We ran rev-vdW-DF2 on Hf(N(CH₃)₂)(NH₂) adsorbed at the Hf/N-terminated (100) face of HfN (remark: the program warned about an electronic state) and found that its shortest bond from adsorbate Hf to surface N is 2.06 Å, its shortest bond from adsorbate Hf to surface Hf is 3.07 Å, its shortest bond from adsorbate N to surface Hf is 2.34 Å, its longest Hf-N bond length within the adsorbate is 2.22 Å and its C-N bond length within the adsorbate is 1.47 Å.